compound & space group & method & specific isochoric heat capacity cv at T = 298 K [kJ/(kg K)] \\
\hline
VSrO3 & P-1 & r2SCAN+U & 0.516 \\